First-principles data

Formula; System; Method; Remark; Infrared intensity (per cell, field normal to the surface) [km/mol]
(101) surface of α-cristobalite SiO₂ with 4.9 Q³ silanols/nm²; "band of the rock of CH3 bonded to Si (mixed with the antisymmetric Si-C stretch of CH3 bonded to Si; the 2nd highest in wavenumber of 3 such; 2 modes per cell) at the reacting site before the step O-SiMe3* + [AlMe2(OiPr)]2 → O-Al2Me3(OiPr)2* + SiMe4 (earlier: SiMe3(NMe2) binds at O-H and loses NMe2 as HNMe2), lateral cell size 1.6 nm²"; rev-vdW-DF2; not checked against measurements; 0.4